DFT results

* orthorhombic TlU2Se6 (space group #71), +3.6% biaxial strain in the (001) plane: LDA (remark: doubtful: the k-mesh, or the interpolation on it, may be too coarse) net magnetic moment μ 0.39 Bohr magnetons per atom
* trigonal Si5C3Ge2 (space group #156): PBEsol formation energy 0.25 eV per atom
* cubic Zn7CaO12 (space group #204), +1% biaxial strain in the (001) plane: PBEsol density of states N(E) averaged over approximately E_F ± 0.4 eV 0.857 states/eV per atom, strain energy E_s 1.042 meV atom⁻¹, direction-averaged in-plane stress σ_ip (positive for tension) 1.678 GPa
* Rh2Pt7 (space group P-31m): PBEsol formation energy 0.00 eV per atom
* hexagonal MnS2 (space group #186): r2SCAN+rVV10 formation energy -0.86 eV per atom; vs measured: MnS2 (hauerite, Pa-3): formation enthalpy -223.8 kJ/mol (298 K)
* ZrPt3Ge2Si2 (space group Pm), on the lattice of ZrNi3Ge2Si2: mBEEF density of states N(E) averaged over approximately E_F ± 0.2 eV 0.390 states/eV per atom
* Zn3SSeTe (space group Imm2): HSE06@PBE calculated bandgap energy 1.99 eV
* trigonal Ti3STe5 (space group #156), +1% biaxial strain in the (0001) plane: r2SCAN+D3(BJ) average volume per atom 26.2 A^3/atom
* monoclinic Al5Cu2Ag2Rh (space group #8): HSE03 calculated bandgap energy 0.00 eV
* triclinic ordered Zn0.8Hg0.2Se0.2Te0.8 (space group #1), +1.6% biaxial strain in the (001) plane: r2SCAN average volume per atom 29.0 A^3/atom
* cubic AsAuF6 (space group #225): PBEsol formation energy -1.57 eV per atom
* Ag2PbSnO4 (space group P-6m2): r2SCAN calculated minimum direct energy gap 0.728 eV
* orthorhombic Mo2W3Ta3 (space group #71), +1.2% uniaxial strain along [001]: HSE06 average volume per atom 16.5 A^3/atom
* C6H8Cl2N2Pt (space group P2/c): HSE06 calculated minimum direct energy gap 3.036 eV
* monoclinic MoTiY2CSi2 (space group #8), Cm order with 33% unlike pairs: r2SCAN calculated bandgap energy 0.00 eV
* monoclinic Mn2YLaCSi2 (space group #8): PET-OMat-S (machine-learned potential) bulk modulus B 98 GPa